Crystal; Symmetry; Theory; Crystal density [g/cm3]
WMo2Se6; P3m1; r2SCAN+rVV10; 7.37
Na3CePu2S6; C2/m; DFT (r2SCAN); 5.08
NaGd(SO4)2·H2O; P3221; DFT (r2SCAN); 3.71
NH4ScAs2O7; P21/c; DFT (r2SCAN); 3.03